Computed values

Compound, Symmetry, Method, Result, experimental value
ZrAs, Pnma, PBE, formation enthalpy -0.9 eV atom⁻¹, -
NiAgCs2F6, C2/m, r2SCAN+U, density 5.26 g/cm3; decomposition energy ΔEd (compound minus competing phases) 26 meV/atom, -
ZnLi4O3, Cm, r2SCANh, volume per atom 9 Å³/atom, -
SrN6, C2/c, r2SCAN, formation enthalpy -0.2 eV atom⁻¹, SrN6 (Fddd): formation enthalpy = 1.7 kcal/mol